Within LDA, Mn2Fe3Al4 [P-3m1] (at 8 GPa) is found to have a volume per atom of 10.9 Å^3/atom.